CsB3O5 in P212121 was studied in DFT-r2SCAN, where its net spin moment equals 0.0 μB per atom.